First-principles data

When a silicon dopant on a hafnium site neighboring a tungsten dopant on a hafnium site in m-hafnia (spin-polarized, total moment 1 μB at charge state +1 and 2 μB at charge state 0, not the lowest-energy structure but a metastable one at charge state +1) is calculated with DD-r2SCAN (remark: such values missed their lab check), the PL band width W(0 K) for electron capture by the +1 state is 0.55 eV.
We ran DFT (r2SCAN) on a vanadium dopant on a silicon site neighboring a vacant carbon site in 4H-silicon carbide (on the hexagonal C and hexagonal Si sites, net moment 1 μB at charge 0 and 0 μB at charge -1) (remark: the spin is unsure; such values missed their lab check) and found that its PL band width W(0 K) for electron capture by the 0 state is 0.40 eV and its luminescence band width at 0 K for capture of a hole by the defect with charge -1 is 0.36 eV.